Calculated properties

hydroxylated wurtzite ZnO(10-10), with 3.0 terminal OH, 3.0 bridging OH and 3.0 H2O per nm², reaction O-H* + ZrCl4 → O-ZrCl3* + HCl (first ligand exchange), 1.34 nm² cell
functional: r2SCAN+rVV10
remark: other bonds change too
new Zr-O bond length in the product: 1.89 angstrom

a-InGaZnO4 cooled at a rate of 270 × 10¹² K/s, O atom (bonded to 2 In and 2 Zn; 2.78 Å from the defect) at an O vacancy (charge +2; the missing O was bonded to 1 In, 1 Ga and 2 Zn; nearest metals In at 2.4 Å, Zn at 2.4 Å, Ga at 2.6 Å, Zn at 3.0 Å and Zn at 3.2 Å)
functional: LAK on r2SCAN geometries
remark: such values missed their lab check; a learned potential made the glass
¹⁷O quadrupolar coupling constant C_Q: 2.34 MHz

(Ca, Ge)-codoped AlN in the rocksalt structure (12.5% and 12.5% of cation sites, respectively), no applied stress, one SQS realization with cell contents Al36Ca6Ge6N48
functional: HSE06 on r2SCAN+rVV10 geometries
remark: not checked against measurements
VBM relative to wurtzite, aligned at the anions: 0.39 eV
conduction band edge position relative to the wurtzite conduction band edge, aligned at the anions: 0.08 eV

gaseous LaFCl2, name: dichlorofluorolanthanum
functional: B2GP-PLYP-D3(BJ)//ωB97X-D3(BJ)
remark: not checked against measurements
adiabatic ionization energy (AIE): 9.99 eV
vertical first electron affinity: 1.17 eV
electron affinity E(optimized neutral) − E(optimized anion): 1.23 eV
vertical detachment energy of the anion: 1.39 eV

WO2Cl on W(110)
functional: rev-vdW-DF2
shortest adsorbate-surface W-W bond length: 2.60 angstrom
minimum adsorbate–surface O–W distance: 2.03 angstrom
intra-adsorbate W–Cl bond length: 2.30 angstrom
maximum W-O bond length within the adsorbate: 2.20 angstrom

gas-phase oxidative addition RhCp + CH3CH2I → Rh(C2H5)CpI
functional: ωB97X-D3(BJ)
r(C···I) in the product (cleaved bond): 3.30 angstrom
product Mayer bond order for the broken carbon–iodine bond: 0.00
r_Rh–C (new bond, product geometry): 2.03 angstrom
Rh–C Mayer bond order in the product (new bond): 0.90
r_Rh–I (new bond, product geometry): 2.61 angstrom
Rh–I Mayer bond order in the product (new bond): 0.85

interstitial H near the interface of amorphous HfO2 on amorphous In2O3, 5.4 Å into the amorphous HfO2 from interface 2, bonded to 1 O at charge +1, bonded to 2 Hf at charge -1
functional: DFT-HSE06
remark: one site in one model; one charge is only metastable; this method missed its lab check
E(+1/-1) − EV, with EV of amorphous HfO2: 3.48 eV
depth of the (+1/-1) defect level below the conduction band edge of amorphous HfO2: 2.07 eV

NiAl (Pm-3m, #221), Al-ended (100) surface, no reconstruction
functional: r2SCAN+rVV10 on rescaled PBEsol geometries
remark: not checked against measurements
work function φ: 4.06 eV

clean C54-TiSi2(001), surface Ti atom (bonded to 8 Si, and to O of the adsorbate; 0.1 Å above the adsorbate-free surface's top heavy atom) beside intact adsorbed O2, adsorbed at a surface density of 0.64 × 10¹⁴ per cm²
functional: RPBE ΔSCF on r2SCAN+rVV10 geometries
remark: its lab check passed, but had no case like this; the thin slab distorts; the surface is metastable, as it has a lower form; its calibration, in a metal, may not carry over; at best metastable, as a reacted form is lower
BE(Ti 2p3/2) relative to the Fermi edge with single-line experimental calibration: 454.16 eV

amorphous In-Ga-O with In:Ga = 1:1, O atom (bonded to 1 In and 2 Ga at 1.81 to 2.32 Å), undefected host, quenched structure no. 2
functional: HSE06 on r2SCAN geometries
remark: such values missed their lab check; a learned potential made the glass
¹⁷O quadrupolar coupling constant C_Q: -3.97 MHz

clean Cu(111) surface, bis(ethylcyclopentadienyl)ruthenium adsorbed on a full inhibitor layer of benzenethiol (bound by PhSH → C6H5S* + ½ H2; 5.4 per nm²), 1.48 nm² supercell
functional: rev-vdW-DF2//r2SCAN+rVV10
remark: not checked against measurements
adsorption energy of the intact molecule, negative when bound: -0.57 eV

Ir(111), with a quarter layer of O in fcc hollows (2×2), surface O atom (bonded to H and 2 Ir; 0.4 Å above the adsorbate-free surface's top heavy atom) beside the adsorbed product of the step Ru(EtCp)2 → C14H17Ru* + H* (Ru(EtCp)2 dissociates at a C-H bond of an ethyl's CH3), coverage 0.98 per nm²
functional: r2SCAN ΔSCF on r2SCAN+rVV10 geometries
remark: its lab check passed, but had no case like this; the product may have lower forms
BE(O 1s) relative to the Fermi edge with single-line experimental calibration: 530.57 eV

gaseous TeHEt, name: ethylhydridotellurium
functional: ωB97M-V without VV10//ωB97X-D3(BJ)
μ_tot: 1.34 D

Si(100)-(2×1), with one H on each dimer atom, band of the Si-Si stretch of Si bonded to three C and Si (mixed with the motion of the slab's own bonds; one mode per cell) at the reacting site after the step Si-H* + SiMe3Cl → Si-SiMe3* + HCl, 1.2 nm² cell
functional: r2SCAN+rVV10
remark: the product may have lower forms; less sure, as it couples to atoms that were held
portion of the band attributable to the stated motion: 59 %

Zr(NMe2)4 adsorbed on Si0.5Ge0.5(100), with OH on each dimer's Si and H on its Ge, on alternate sides of the row, adsorbed without dissociation, 0.82/nm²
functional: rev-vdW-DF2//r2SCAN+rVV10
remark: not checked against measurements; one random arrangement of the alloy; at best metastable, as a reacted form is lower in r2SCAN+rVV10
adsorption energy, negative when adsorption is favourable: -1.10 eV

amorphous Si2N2O with 1.7 NH2, 3.4 OH and 3.4 NH per nm², reaction O-H* + GeCl4 → O-GeCl3* + HCl, 1.18 nm² cell
functional: ωB97M-V//r2SCAN+rVV10
remark: r2SCAN+rVV10 missed its lab check on barriers; includes a surface proton's move; its edge-sharing tetrahedra may be unusually reactive; one patch of a glass that a learned potential made; the slab has a lower form
ΔE‡ (from the adsorbed state): 0.87 eV